compound	symmetry	system	functional	remark	result
CrMoN2	P-3m1	P-3m1 order with 62% unlike pairs	DFT-PBEsol	doubtful: the cells may differ in a second way, such as a distortion that only some of them made, so their differences needn't come from the stated change	density of states within about 0.4 eV of the Fermi energy 0.609 states/eV per atom; energy relative to the Cm ordering 0.631 meV/atom
Ti4Ir7Ge6	Im-3m	on the lattice of Ti4Co7Ge6	DFT-PBEsol	-	density of states within about 0.4 eV of the Fermi energy 0.439 states/eV per atom
CoNi₃Si₁₀Ti	R3m, rhombohedral	-	AM05	-	density of states within about 0.4 eV of the Fermi energy 0.301 states/eV per atom
Fe3AlH	Pm-3m	spins ferromagnetic	DFT-PBE	-	density of states within about 0.4 eV of the Fermi energy 0.724 states/eV per atom; spin polarization near the Fermi level -63.91 %; maximum local spin moment 2.063 Bohr magnetons
TiNbO4	Pmn21	-	SCAN	doubtful	density of states within about 0.4 eV of the Fermi energy 0.439 states/eV per atom
Al₇Co₂Cu₃Ru₂	P4mm, tetragonal	-	DFT-r2SCAN	-	density of states within about 0.4 eV of the Fermi energy 0.335 states/eV per atom; spin polarization near the Fermi level 1.28 %; maximum local spin moment 0.719 Bohr magnetons
PdS₂	Pbca, orthorhombic	-	DFT-PBEsol	-	density of states within about 0.4 eV of the Fermi energy 0.240 states/eV per atom
NbO₈TiZr₂	C222, orthorhombic	-	DFT-PBE	doubtful	density of states within about 0.4 eV of the Fermi energy 0.310 states/eV per atom; spin polarization near the Fermi level 38.15 %; maximum local spin moment 0.305 Bohr magnetons
CGe₇Si₈	F-43m, cubic	+2% equibiaxial strain in (001)	DFT-r2SCAN	-	density of states within about 0.4 eV of the Fermi energy 0.072 states/eV per atom
NbSi₈Ti₃	Cm, monoclinic	-	DFT-PBE	-	density of states within about 0.4 eV of the Fermi energy 0.352 states/eV per atom
Cu₂HfZr₃	P2/m, monoclinic	-	vdW-DF-cx	-	density of states within about 0.4 eV of the Fermi energy 0.659 states/eV per atom
MoSTe	P3m1, trigonal	-	DFT (LDA)	-	density of states within about 0.4 eV of the Fermi energy 0.116 states/eV per atom
Mo₃Se₃Te₅W	Pm, monoclinic	+1.5% equibiaxial strain in (001)	r2SCAN+D3(BJ)	-	density of states within about 0.4 eV of the Fermi energy 0.278 states/eV per atom; energy relative to the unstrained structure 5.705 meV/atom; half-trace of the in-plane stress tensor (compression negative) 2.481 GPa
B₄CoFeNi₂	Pmm2, orthorhombic	Pmm2 ordering, 60% unlike pairs	DFT (LDA)	-	density of states within about 0.4 eV of the Fermi energy 0.475 states/eV per atom; spin polarization near the Fermi level -8.29 %; maximum local spin moment 1.313 Bohr magnetons
Sn2SSe3	P-3m1	-	PBE+D3(BJ)	doubtful	density of states within about 0.4 eV of the Fermi energy 0.391 states/eV per atom
Al₃In₃N₄P₂	P3m1, trigonal	at 3 GPa	vdW-DF-cx	-	density of states within about 0.4 eV of the Fermi energy 0.086 states/eV per atom
AgCr₃N	P-4m2, tetragonal	-	DFT (LDA)	-	density of states within about 0.4 eV of the Fermi energy 0.823 states/eV per atom; maximum local spin moment 2.529 Bohr magnetons
B₄CrMn	Pmmm, orthorhombic	keeping the NbMnB₄ lattice	DFT-PBE	-	density of states within about 0.4 eV of the Fermi energy 0.515 states/eV per atom; spin polarization near the Fermi level 10.49 %; maximum local spin moment 2.342 Bohr magnetons
Au3PdCu4Sn4	Amm2	-	DFT-r2SCAN	-	density of states within about 0.4 eV of the Fermi energy 0.278 states/eV per atom
F₄LiV	I4₁md, tetragonal	-	DFT-PBE	doubtful	density of states within about 0.4 eV of the Fermi energy 0.506 states/eV per atom; spin polarization near the Fermi level 100 %
Ba₂CaNb₃O₉	Cmmm, orthorhombic	uniaxial strain ε = -1% along [100]	DFT-PBEsol	-	density of states within about 0.4 eV of the Fermi energy 0.236 states/eV per atom; energy relative to the unstrained structure 0.895 meV/atom; uniaxial tensile stress (negative in compression) -2.107 GPa
δ-MoN	P63mc	-1% biaxial strain in the (0001) plane	DFT-PBEsol	-	density of states within about 0.4 eV of the Fermi energy 0.410 states/eV per atom; energy relative to the unstrained structure 4.070 meV/atom; half-trace of the in-plane stress tensor (compression negative) -6.693 GPa
Mn₂Te₃Zn	P-3m1, trigonal	-	DFT-r2SCAN	-	density of states within about 0.4 eV of the Fermi energy 0.096 states/eV per atom; maximum local spin moment 4.324 Bohr magnetons
CuAl5	R-3c	-	DFT (LDA)	doubtful	density of states within about 0.4 eV of the Fermi energy 0.437 states/eV per atom